With harmonic transition-state theory on optB88-vdW//rev-vdW-DF2, we obtain for CH3CH2I(ads) → C2H5(ads) + I(ads) on Mo(110) at a N(CH3)2 precoverage of 4.5 nm⁻² (1.12 nm² cell) (remark: the same calculation in rev-vdW-DF2 missed its lab check on clean surfaces' barriers; the program warned about an electronic state; the layer rearranges into a higher form than its reference, and a lower one may exist; the barrier may be too low, as DFT didn't follow the whole path) a log10 of the forward rate constant in s⁻¹ (200 °C) of 12.7, a log10 of the forward rate constant in s⁻¹ (300 °C) of 12.8 and a log10 of the forward rate constant in s⁻¹ (400 °C) of 12.9.
With RPBE//r2SCAN+rVV10, we obtain for the reaction HF(g) → F(surface) + 1/2 H2(g) on O-modified Ir(111) (0.25 ML O in fcc threefold hollows, 2×2) with 11.8 F per nm² adsorbed (1.02 nm² cell) (remark: r2SCAN+rVV10 missed its lab check; a rebuilt layer, which a real surface needn't reach; r2SCAN+rVV10's magnetism here may be an artefact) a mean reaction energy (from zero up to this coverage) of 0.88 eV.
With HISS, we obtain for N on O's site with added H near the interface of amorphous HfO2 on amorphous In2O3 (2.3 Å into the amorphous In2O3 from interface 1) (remark: one site in one model; a metastable level in HSE06; the passivant doesn't stay bonded at the defect; includes a wider rearrangement of the stack; the same calculation in HSE06 missed its lab check) a transition level above valence band of amorphous In2O3 (+4/+3) of 1.56 eV.
With ωB97X-D3(BJ), we obtain for TiH3Br + AlH3 → TiH4 + AlH2Br (gas-phase ligand exchange) a Ti-Br distance (reacting bond in the first reactant) of 2.31 Å, a Ti-Br Mayer bond order (reacting bond in the first reactant) of 1.13, a Hirshfeld charge on the Ti in the first reactant of 0.49 e, a Al-H distance (reacting bond in the second reactant) of 1.59 Å, a Al-H Mayer bond order (reacting bond in the second reactant) of 0.95 and a Hirshfeld charge on the Al in the second reactant of 0.49 e.
Calculations on Cu on Ge's site in rutile GeO2 (P42/mnm) (charge -2, spin 1/2, about C2h symmetry, nucleus: Ge with 6 O at 1.80 to 1.93 Å, 2.83 Å from the atom with the most spin, mean of 2 alike) with HSE06 yield a quadrupole coupling eQVzz/h of ⁷³Ge of -30.3 MHz, a field-gradient asymmetry η of 0.15, a net spin on the atom (in its Voronoi cell) of 0.000 electrons and a net s spin on the atom (in its PAW sphere) of -0.001 electrons.
Calculations on an O atom (neighbours Zn at 1.97 Å (which has 4 O), Zn at 1.98 Å (4 O), Zn at 2.00 Å (4 O), Zn at 2.02 Å (4 O)) in In-Zn-O in the amorphous phase (In:Zn at. ratio 1:2) (defect-free, quenched sample 1, 1 eV broadening, energy scale calibrated to ZnO's measured peak) with LAK with a full core hole on r2SCAN geometries (remark: not checked against measurements; a learned potential made the glass) yield a peak cross-section of the O K-edge absorption (1st of 2 peaks) of 1.08 Mb and a peak cross-section of the O K-edge absorption (2nd of 2 peaks) of 1.12 Mb.
Calculations on the reaction Rh(EtCp)(cod)* → Rh(cyclo[CH2CH2CHCHCH2CHCHCH])(EtCp)* + H* on Rh(211) (cod: 1,5-cyclooctadiene) with RPBE//rev-vdW-DF2 yield an energy of the transition state relative to the gas-phase reactant of 0.81 eV.
With HSE06 band edges on the r2SCAN+rVV10 line-up, we obtain for a shorted capacitor of tetragonal (P42/nmc) Hf0.5Zr0.5O2 (100) between O-ended IrO2(100) electrodes (8 cation planes thick, ordered alloy, clamped to the polar phase's lattice, pseudocubic indices, fourfold axis in the plane along the polar phase's long axis, rutile IrO2 strained to fit the film, abrupt single-domain model) (remark: this method missed its lab check; an electrode reconstructed) an electron barrier (mean of both interfaces) of 3.10 eV and a hole barrier (mean of both interfaces) of 2.75 eV.
With DD-PBE0 on HSE06 geometries, we obtain for the Sb_N defect in AlN (charge +2, spin 1, about Cs symmetry, nucleus: Al with 3 N at 1.85 to 1.86 Å and 1 Sb at 2.44 Å, 2.44 Å from the atom with the most spin) (remark: the isotropic part lacks core polarization) an isotropic ²⁷Al hyperfine coupling a of -6.87 MHz and an axial ²⁷Al hyperfine coupling b (A∥ = a + 2b) of 1.68 MHz.
Calculations on a Si vacancy near the interface of SiO2 on Si0.75Ge0.25(110) strained to Si (0.8 Å into the Si0.75Ge0.25 from interface 2, at a site bonded to 1 O + 3 Si) with HSE06 (remark: one site in one model; one charge is only metastable; includes a wider rearrangement of the stack; its rebonding leaves an atom further out short of a bond; not converged with the cell's size; this method missed its lab check; includes rebonding) yield a mass-weighted displacement ΔQ between the charge states (+1/0) of 19.6 amu^½ Å.
With r2SCAN+rVV10, we obtain for polar o-Hf0.5Zr0.5O2 co-doped with cation-site Y (6.25%) and anion-site H (3.12%) (stress-free, one quasi-random Hf15Zr15Y2O62H2 cell) a mean Born effective charge of Y of 3.90 e, a mean Born effective charge of Hf of 5.22 e, a mean Born effective charge of Zr of 5.29 e, a mean Born effective charge of O of -2.64 e and a mean Born effective charge of H of -0.95 e.
Calculations on the (Hf_Y + H_i) complex in cubic Y2O3 (Ia-3, no. 206) (charge -1, spin 1/2, on the Y site with 6 O at a mean 2.28 Å, about C1 symmetry, nucleus: O with 4 Y at 2.21 to 2.30 Å, 2.25 Å from the atom with the most spin) with PBEsol on HSE06 geometries (remark: the sign means little, as η is near 1) yield a quadrupole coupling eQVzz/h of ¹⁷O of -0.87 MHz.
With rev-vdW-DF2, we obtain for an ordered monolayer of the carboxylic acid C12H25NO2 (R-COOH → RCOO* + ½ H2, R = 11-aminoundecyl) on bare (110)-oriented RuAl surface (3.99 molecules per nm², 1 per cell) (remark: this kind of calculation missed its lab check; r2SCAN+rVV10's magnetism here may be an artefact; such changes were mostly too negative) a change in work function on coating of -2.25 eV.
With harmonic transition-state theory on RPBE//rev-vdW-DF2, we obtain for SiH3N(CH3)2* → SiH2N(CH3)2* + H* on Si-terminated Mo3Si(110) with 8.9 Si/nm² preadsorbed (1.35 nm² cell) (remark: may be too fast, as any rise to the separated fragments isn't counted; the reactant is unbound in this method, so this means little) a log10 of the forward rate constant in s⁻¹ (200 °C) of 9.4, a log10 of the forward rate constant in s⁻¹ (300 °C) of 9.8 and a log10 of the forward rate constant in s⁻¹ (400 °C) of 10.2.
With r²SCAN, we obtain for Zr at the coincidence interface of Rh(111) with O-terminated α-quartz SiO2(0001) (one solute atom per 0.81 nm², matched at 13:4 surface cells, rotated by 13.9°, SiO2 strained by -1.5% and -1.5%) (remark: this method missed its lab check; an idealized interface, with no sites tried inside the SiO2; the host has moments that may be an artifact; the fracture surfaces are metastable; the bare oxygen-rich face may have a lower form) a Rice-Wang change in the work of separation per solute atom (negative if embrittling) (solute on the Rh fracture surface) of 3.03 eV and a change in the work of separation per area (solute on the Rh fracture surface) of 0.60 J/m².
With ωB97M-V/SMD//B3LYP-D4, we obtain for OH⁻-induced splitting of Cd(OH)(H2O)2-SH (CdS model cluster) at its Cd–S bond under aqueous conditions (3 further explicit waters, etchant at 1 mol/L, hydrolysis) (remark: this method missed its lab check; includes the metal's uptake of water; the metal may hold too few waters) an electronic energy of the reactant complex relative to the separated reactants of -112.5 kJ/mol, an electronic energy of the transition state relative to the separated reactants (Cd-O forms and Cd-S breaks) of -44.4 kJ/mol and an electronic energy of the product complex relative to the separated reactants of -49.3 kJ/mol.